| Formula | Method | Remark | Areal Bader electron transfer to the metal gate (positive = gate gains electrons) [per nm²] |
|---|---|---|---|
| stack of monoclinic HfO2(010) between W(110) electrodes | DFT-r2SCAN | one small model of the interface | -1.70 |
| Ru(0001)/amorphous Al2O3/Ru(0001) MIM structure | DFT-HSE06 | one small model of the interface; run without spin | 0.07 |
| a stack of amorphous HfO2 between Ti3AlC(001) electrodes | DFT-PBEsol | one small model of the interface | -3.38 |
| TiN(001)/amorphous HfO2/TiN(001) structure with its oxygen content raised by 5.2 atoms per nm² | LAK | one small model of the interface | -5.45 |
| Pt(111)/amorphous HfO2/Pt(111) MIM structure | LAK | one small model of the interface; run without spin | 0.64 |
| Ru(0001)/amorphous HfO2/Ru(0001) MIM structure | DFT-PBEsol | one small model of the interface | -0.31 |
| a stack of orthorhombic Hf0.5Zr0.5O2 between TiN(111) electrodes | DFT-r2SCAN | one small model of the interface | -5.95 |
| a stack of monoclinic ZrO2(010) between TiN(001) electrodes with 5.5 more O per nm² | DFT-PBEsol | one small model of the interface | -5.87 |